Computed values

- w-GaN:Gd with Gd at 8.33% of cation sites, (0001) film, +3% biaxial strain, Ga44Gd4N48 SQS cell, homogeneous polarization switching via the h-BN-like structure: r2SCAN (remark: not checked against measurements) polarization reversal barrier 383.8 meV per formula unit, E_reversed − E_initial (dopants fixed in place) 0.6 meV per formula unit
- rock salt Al0.75Sc0.25N with Si on 18.8% of the cation sites and compensating vacancies on 6.25% of the cation sites, stress-free, one quasi-random Al24Sc12Si9N48 cell: HSE06 on r2SCAN+rVV10 geometries (remark: this method missed its lab check) calculated energy gap (counting any defect levels) 2.41 eV
- gas-phase EI fragmentation RuClBr2 + e⁻ → [RuClBr]⁺ + Br + 2e⁻: ωB97M-V//ωB97X-D3(BJ) (remark: not checked against measurements) thermochemical reaction threshold ΔE(0 K) 11.34 eV
- PFCl → PF + Cl (gas phase): PBE0-D3(BJ)//ωB97X-D3(BJ) (remark: not checked against measurements) 0 K bond dissociation energy 3.56 eV